Computed values

formula; symmetry; case; functional; remark; result
amorphous InGaZnO_x (In/Ga/Zn molar ratio 1/1/2); -; "O atom (bonded to 1 In, 1 Ga and 2 Zn; 3.36 Å from the defect) at interstitial H (charge +1; as a hydroxyl; nearest metals Zn at 2.2 Å, Zn at 2.4 Å, Zn at 2.5 Å, Ga at 2.5 Å and In at 2.7 Å)"; DFT (r2SCAN); "such values missed their lab check; a learned potential made the glass"; "oxygen-17 quadrupolar coupling C_Q -2.73 MHz; EFG asymmetry parameter η 0.46"
process SeI(g) + e⁻ → Se(g) + I⁺(g) + 2e⁻; -; -; B2GP-PLYP-D3(BJ)//ωB97X-D3(BJ); not checked against measurements; thermochemical threshold at 0 K 12.20 eV
monoclinic HfO2; P21/c; S on O's site, on the O site with 3 Hf neighbours at a mean 2.08 Å, net spin 0 μB at charge +4 and 1 μB at charge +3, in a metastable form at charge +3; hybrid DFT (HSE06); "it has rearranged away from the named sites; the same atoms are lower as another defect; one charge is never the lowest (negative U); such values missed their lab check"; full width at half maximum of the emission band at 0 K for electron capture at charge +4 0.47 eV
rutile-type TiO2 with 4 substitutional Sc on the Ti sublattice and 2 vacancies on the O sublattice per 8-formula-unit cell; -; most stable arrangement identified, P1 cell fully relaxed at 0 GPa; DFT (PBEsol); "not checked against measurements; the rutile cell is probably only metastable"; "mean Sc–X distance (X = bonded atom) 2.083 Å; min. Sc bond length 1.926 Å; effective CN of Sc atoms 5.5; maximum displacement d_max of Sc from its ideal site 1.03 Å; mean Ti–X distance (X = bonded atom) 1.903 Å; min. Ti bond length 1.761 Å"
loss of one Br atom from adsorbed AlBrCl2 to the Al/Sc-terminated Al3Sc(111) surface, leaving AlCl2* and Br*; -; -; rev-vdW-DF2; -; "stretched Al-Br bond length in the TS geometry (bond breaking) 3.35 Å; magnitude of the imaginary vibrational wavenumber at the saddle point, slab kept rigid 45 1/cm; net QTAIM charge on the adsorbate in the transition state -1.29 e; ZPE(TS) − ZPE(reactant state) -0.01 eV"
Ir; Fm-3m, cubic; shear plane (001), shear direction [110], remaining stresses zero; RPBE; -; "true shear stress at a shear strain of 1.4% 3.44 GPa; true shear stress at a shear strain of 3.5% 8.49 GPa; true shear stress at a shear strain of 7% 16.3 GPa"
mono-H-terminated Si(111), one H per top-layer Si; -; etch step (*Si)SiH3 + H2O(g) → *SiH + SiH3(OH)(g) (H2O breaking the last Si-Si back bond), lateral cell area of 1.15 nm²; RPBE//r²SCAN+rVV10; not checked against measurements; "E_ads of the reactant prior to reaction (more negative = stronger binding) 0.06 eV; E_rxn, isolated reactants to isolated products -0.55 eV; energy of the adsorbed product state with respect to the separated reactants -0.40 eV; desorption energy of the gaseous reaction product -0.14 eV"
hexagonal GaN; -; (F_N + H_i) complex, charge +1, C1 symmetry, local vibrational mode: the 4th highest of 4, in a phonon gap; DFT (r2SCAN); its lab check passed, but had no case like this; "H→D isotope shift of the defect's harmonic vibrational frequency -10.7 1/cm; harmonic isotopic frequency ratio ω_H/ωD (D substituted for the H atom of the defect) 1.025"
gas-phase dissociative ionization e⁻ + Ir(hfac)(C2H4) → Ir(C2H4) + hfac⁺ (rearranged) + 2 e⁻; -; hfac: hexafluoroacetylacetonato; r²SCAN-D4//ωB97X-D3(BJ); not checked against measurements; thermochemical threshold at 0 K 14.19 eV
adsorbate-free Al(111); -; N atom (bonded to 2 C and Si, and to Al of the surface) of intact adsorbed SiMe3(NMe2), surface concentration Γ = 0.91 nm⁻²; r²SCAN on r²SCAN+rVV10 geometries; -; net Bader charge of the nitrogen atom in the ground state -1.57 e
zinc-blende GaP; F-43m; N on P's site next to interstitial H, in its lowest form at each charge; hybrid DFT (HSE06); not checked against measurements; "P_min (q = 0), lowest principal value of the elastic dipole tensor Pij (P > 0 for expansion) -8.4 eV; middle principal value of the elastic dipole tensor Pij at q = 0 (positive = expands the crystal) -8.4 eV; maximum eigenvalue of the elastic dipole tensor Pij for q = 0 (positive = expansive) 6.0 eV"
one Pt atom on free-standing monolayer 1H-MoS2 with one S vacancy in the upper face, at 2% biaxial tension; -; -; rev-vdW-DF2 on r²SCAN+rVV10 geometries; the same calculation in r2SCAN+rVV10 missed its lab check; "Eb at the lowest-energy site, relative to the free atom (positive = bound) 5.91 eV; transition-state energy for penetration relative to the free atom -1.31 eV; energy of the lowest-energy site referenced to the adatom on the pristine sheet -2.69 eV; energy of the penetration transition state referenced to the adatom on the pristine sheet 1.92 eV"
beta-Si3N4; P6_3/m, hexagonal; P_N center, P_N at Wyckoff position 6h, q = 0, relaxed off-center, defect concentration 1 × 10²⁰ cm⁻³, orientational average; HSE06 (partly with r²SCAN force constants) + T-matrix and Boltzmann transport; "the same calculation in r2SCAN missed its lab check; may not be converged in the phonon mesh; this method makes the pure crystal's conductivity far too high"; "lattice thermal conductivity κL at 300 K in the mass-only approximation for defect scattering 165 W/m-K; κL (300 K, defect IFC perturbation only) 120 W/m-K"
exit-channel complex of the gas-phase NbF5 + Al(C2H5)3 → Nb(C2H5)F4 + Al(C2H5)2F ligand exchange; -; singlet spin state; ωB97X-D3(BJ); -; "entropy relative to the separated reactants at 298 K and 1 bar -179.6 J/(mol K); fluorine–aluminum interatomic distance for the additional bond joining the reactants 1.84 Å; Mayer bond index of the additional F–Al bond joining the two reactants 0.53; Hirshfeld charge of the first reactant fragment -0.08 e"
amorphous InGaZnO_x (In/Ga/Zn molar ratio 2/1/1); -; "Ga atom (neighbours O at 1.80, 1.90 and 1.98 Å; nearest metal In at 2.99 Å; 1.69 Å from the defect) with the most spin in its sphere at an O vacancy holding one H (charge 0; as H on metal; the missing O was bonded to 3 In and 1 Zn; nearest metals Ga at 1.7 Å, In at 1.8 Å, In at 2.3 Å, Zn at 2.9 Å and In at 3.6 Å)"; HSE06 on r²SCAN geometries; "not checked against measurements; a learned potential made the glass; this method's Ga and In couplings were 30 to 70% too small in two measured radicals; the isotropic part lacks core polarization; this form is never the stable one in HSE06"; "⁶⁹Ga isotropic hyperfine coupling constant 2378 MHz; smallest-magnitude principal component of the ⁶⁹Ga HFC tensor 2308 MHz; principal ⁶⁹Ga hyperfine coupling constant of intermediate magnitude 2311 MHz; principal ⁶⁹Ga hyperfine coupling constant of largest magnitude 2515 MHz"
CH3CH2CH3* on Ru(10-11); -; -; RPBE//rev-vdW-DF2; the same calculation in rev-vdW-DF2 missed its lab check; "adsorbate binding energy (negative = attractive) 0.25 eV; formation energy with CH4(g) and H2(g) as reference states 1.85 eV"
the aqueous cleavage of the Ge-O bond of Ge(OH)2F-OGe(OH)3 (a cluster model of GeO2) by H3PO4; -; 3 further explicit waters, etchant at 1 mol/L, associative path; ωB97M-V/SMD//B3LYP-D4; this method missed its lab check; "relative Gibbs energy of the pre-reactive complex (25 °C, separated reactants as zero) 2.4 kJ mol⁻¹; first transition-state free energy referenced to the reactants at infinite separation (germanium–oxygen bond formation, 25 °C) 8.8 kJ mol⁻¹; Gibbs free energy of the first intermediate (adduct) relative to the separated reactants at 25 °C -9.8 kJ mol⁻¹; Gibbs free energy of the second transition state (H transfer) relative to the separated reactants at 25 °C 16.8 kJ mol⁻¹; Gibbs free energy change from the separated reactants to the second intermediate, an adduct, at 25 °C 5.1 kJ mol⁻¹; Gibbs free energy of TS3 (Ge-O bond cleavage) relative to the separated reactants at 25 °C 34.5 kJ mol⁻¹"
acid hydrolysis of the Si–N bond in the SiCN cluster model Si(NH2)3-NHCH3 by aqueous H3O⁺; -; associative attack at 1 molar etchant, with 3 more water molecules included explicitly; r²SCAN-D4/SMD//B3LYP-D4; "this method missed its lab check; the change with temperature is unreliable; probably overstates the barrier, as another protonated group would leave first; ωB97M-V's Si-N barriers are far below those from measured etch rates"; "log10(k_Eyring/s⁻¹) per bond at 80 °C with 1 mol/L etchant 6.6; log10(k_Eyring/s⁻¹) per bond at 160 °C with 1 mol/L etchant 8.0"
Cu(100) with a terrace F density of 3.9 per nm²; -; etch step *CuF + *F → CuF2(g) (the Cu is an adatom, and takes F from the terrace), lateral cell area of 1.01 nm²; r²SCAN+rVV10; -; ZPE(TS) − ZPE(IS) -0.01 eV
vitreous LaAlO3; -; reaction La-O + NH3 → La-NH2 + H-O of one molecule with one La-O bond, FS of the reaction at a single 2.28 Å bond chosen for low ETS, 6 O around the attacked La and 3 La around the leaving O, its other bonds at 103° and 114° to this one; r²SCAN+rVV10; "a learned potential made the glass; other bonds change too; the attacked bond doesn't fully break"; "internuclear distance r between the attacked lanthanum and the leaving oxygen 2.49 Å; interatomic distance from the attacked La center to the N of the reacting molecule 2.65 Å; r(N_mol···H_transferred) 2.45 Å; distance between the leaving O and the transferred H 0.97 Å"
amorphous InGaZnO4 of low density (4.75 g/cm³); -; In atom (bonded to 6 O at 2.07 to 2.56 Å), defect-free, quenched sample 3; LAK on r²SCAN geometries; "such values missed their lab check, which had only other elements; a learned potential made the glass; the sign means little, as η is near 1"; QCC C_Q for In-115 -233 MHz
reaction of Si(OH)3(NHBH2) with H3PO4 in aqueous solution to form BH2(NH2) and Si(OH)3(OP(O)(OH)2); -; non-ionized species at 1 mol·L⁻¹ in pure water, solvent not modeled explicitly; ωB97M-V/SMD//B3LYP-D4; checked against only a few measurements; "reaction Gibbs energy ΔrG at 25 °C -50.0 kJ mol⁻¹; electronic reaction energy ΔE -56.9 kJ mol⁻¹"
O vacancy with added N near the amorphous SiO2/amorphous InGaZnO4 interface (model 2); -; distance from interface 1 into the amorphous InGaZnO4: 1.2 Å; HISS; "one site in one model; an unsure charge correction; the same calculation in HSE06 missed its lab check"; (+3/+1) charge transition level above the a-InGaZnO4 VBM 1.54 eV
SiO2 on Si(001) (model 3); -; "Si vacancy (charge 0; 8.8 Å into the Si from the interface; nearest its centre are Si at 2.0 Å, Si at 2.0 Å and Si at 2.0 Å) in a stack"; PBEsol on HSE06 geometries; "atoms' shifts narrowly missed their lab check; one small model of the interface"; "initial-state Si 2p binding energy shift due to the defect, for a single atom 3.9 Å from the defect centre -0.05 eV; initial-state Si 2p binding energy shift due to the defect, for a single atom 4.3 Å from the defect centre -0.03 eV"